DFT results

m-HfO<sub>2</sub>(-111) fluorinated to 18.3 F per nm², ligand transfer F* + PCl3 → Cl* + PFCl2, which hands Cl to a top Hf atom (originally bonded to 5 F and 3 O), 1.31 nm² surface cell
functional: r²SCAN+rVV10
remark: other bonds change too; the product has a lower form; the starting site has a lower form; the surface is metastable, as it has a lower form
length of the new Cl-Hf bond in the product: 2.60 Å